compound; symmetry; case; method; result
Ta3Nb2CrC6; P3m1, no. 156; -; DFT-r2SCAN; "lattice constant a 3.150 Å; lattice constant c 15.16 Å"
In8P7Sb; R3m, no. 160; neutral missing indium atom (VIn) (site 7 of 8), 48 atoms/cell; DFT-r2SCAN; "mean outward shift of the defect site's first shell of neighbours -0.486 Å; largest shift of a host atom 0.752 Å"